{"compound": "Mg substituting for Al at the Σ5 (310)[001] symmetric tilt grain boundary in RuAl with the CsCl structure", "system": "one solute atom per 0.84 nm²", "method": "DFT (r2SCAN)", "remark": "not checked against measurements", "energy change on moving the solute from a substitutional site in bulk RuAl to the most stable segregation site [eV]": -1.07}